Q: What does r²SCAN+rVV10 on r²SCAN geometries give for cleavage fracture on a (0001) plane decorated with Ta_Ru substitutional defects in Ru (ruthenium) [P6_3/mmc] (tantalum sheet concentration 15.79/nm², equivalent to 1 in each primitive planar cell, neutral supercell, split at an interlayer distance of 2.13 Å) (remark: not checked against measurements; may be of another magnetic state)?
A: The energy per unit cross-sectional area to cleave into two relaxed surfaces is 6.48 J/m^2.